Simulation summary

RbVBr3 [#185] by r²SCAN+U+rVV10 => calculated density 4.22 g/cm³
K2TiOSe2 [C2/m] by r²SCAN+rVV10 (remark: elastically unstable) => calculated density 2.89 g/cm³
Tl2PbOsO6 [R-3] by r²SCAN (remark: elastically unstable) => calculated density 9.72 g/cm³
BaSbF6 [#12] by r²SCAN => calculated density 3.15 g/cm³